DFT results

hexagonal CaPd₄Al₆ (space group #187)
functional: DFT (r2SCAN)
reflectance dip wavelength: 410 nm
reflectance at the dip minimum: 40 %

trigonal La₆Co₂Rh (space group #162)
functional: r2SCAN+rVV10
reflectance dip wavelength: 600 nm
reflectance at the dip minimum: 50 %

CaPd4Al8 (space group I4/mmm)
functional: DFT (r2SCAN)
reflectance dip wavelength: 580 nm
reflectance at the dip minimum: 49 %

CaPtSn (space group Pnma)
functional: DFT (r2SCAN)
reflectance dip wavelength: 520 nm
reflectance at the dip minimum: 36 %

tetragonal La₂ScAg₂ (space group #127)
functional: DFT (r2SCAN)
reflectance dip wavelength: 430 nm
reflectance at the dip minimum: 42 %

orthorhombic Y₆Ru₅Ag (space group #71)
functional: DFT (r2SCAN)
reflectance dip wavelength: 410 nm
reflectance at the dip minimum: 38 %

hexagonal ZnTi₄N₃ (space group #194)
functional: DFT (r2SCAN)
reflectance dip wavelength: 740 nm
reflectance at the dip minimum: 56 %

tetragonal Y₂PdIn (space group #123)
functional: DFT (r2SCAN)
reflectance dip wavelength: 470 nm
reflectance at the dip minimum: 36 %

tetragonal NbNiRhPt (space group #119)
functional: DFT (r2SCAN)
reflectance dip wavelength: 740 nm
reflectance at the dip minimum: 52 %

monoclinic Sr₂SbO₂Te₂ (space group #12)
functional: r2SCAN+rVV10
reflectance dip wavelength: 480 nm
reflectance at the dip minimum: 22 %

trigonal ThPaNi₂As₂ (space group #164)
functional: DFT (r2SCAN)
reflectance dip wavelength: 630 nm
reflectance at the dip minimum: 45 %

Sc4AsSeS2 (space group P2/m)
functional: DFT (r2SCAN)
reflectance dip wavelength: 550 nm
reflectance at the dip minimum: 20 %

tetragonal Ca₃YZn₄ (space group #123)
functional: DFT (r2SCAN)
reflectance dip wavelength: 580 nm
reflectance at the dip minimum: 45 %

cubic Zr₂TcPd (space group #225)
functional: DFT (r2SCAN)
reflectance dip wavelength: 420 nm
reflectance at the dip minimum: 46 %

rhombohedral NbS₂ (niobium disulphide) (space group #166)
functional: r2SCAN+rVV10
reflectance dip wavelength: 420 nm
reflectance at the dip minimum: 18 %

tetragonal MgVNi₂ (space group #123)
functional: DFT (r2SCAN)
reflectance dip wavelength: 700 nm
reflectance at the dip minimum: 51 %

tetragonal Hf₈Pd₃Ag (space group #123)
functional: DFT (r2SCAN)
reflectance dip wavelength: 420 nm
reflectance at the dip minimum: 51 %

trigonal CoCu₃Ga₆ (space group #156)
functional: DFT (r2SCAN)
reflectance dip wavelength: 520 nm
reflectance at the dip minimum: 54 %

cubic LaScZnGa (space group #216)
functional: DFT (r2SCAN)
reflectance dip wavelength: 500 nm
reflectance at the dip minimum: 50 %

rhombohedral Sc₈AsSe₃S₄ (space group #166)
functional: DFT (r2SCAN)
reflectance dip wavelength: 480 nm
reflectance at the dip minimum: 17 %

Ba4Al3Si5 (space group P-6m2)
functional: DFT (r2SCAN)
reflectance dip wavelength: 690 nm
reflectance at the dip minimum: 30 %

tetragonal Zr₃RhZn₂ (space group #123)
functional: DFT (r2SCAN)
reflectance dip wavelength: 400 nm
reflectance at the dip minimum: 40 %

BaYTe2 (space group R3m)
functional: r2SCAN+rVV10
reflectance dip wavelength: 670 nm
reflectance at the dip minimum: 8 %

tetragonal La₂ScCu₂ (space group #127)
functional: DFT (r2SCAN)
reflectance dip wavelength: 460 nm
reflectance at the dip minimum: 45 %

La2Pt2In (space group Cmmm)
functional: DFT (r2SCAN)
reflectance dip wavelength: 450 nm
reflectance at the dip minimum: 42 %

rhombohedral Bi₄SeS₂ (space group #166)
functional: r2SCAN+rVV10
reflectance dip wavelength: 610 nm
reflectance at the dip minimum: 42 %

ScPd2Ga (space group P63/mmc)
functional: DFT (r2SCAN)
reflectance dip wavelength: 560 nm
reflectance at the dip minimum: 34 %

tetragonal Ti₂Mn (space group #139)
functional: DFT (r2SCAN)
reflectance dip wavelength: 610 nm
reflectance at the dip minimum: 53 %

tetragonal La₂YSnO (space group #123)
functional: DFT (r2SCAN)
reflectance dip wavelength: 410 nm
reflectance at the dip minimum: 39 %

Pd3Ga2Al8 (space group Cmmm)
functional: DFT (r2SCAN)
reflectance dip wavelength: 720 nm
reflectance at the dip minimum: 55 %

MgIr2Si (space group Fm-3m)
functional: DFT (r2SCAN)
reflectance dip wavelength: 480 nm
reflectance at the dip minimum: 41 %

Ca2Cu2Al3 (space group C2/m)
functional: DFT (r2SCAN)
reflectance dip wavelength: 500 nm
reflectance at the dip minimum: 53 %